DFT results

Calculations on a (112̄0)-oriented film of CTaTi (~9 Å thick, outermost Ta replaced by Al) with PBE yield a density of states within about 0.2 eV of the Fermi energy of 0.580 states/eV per atom.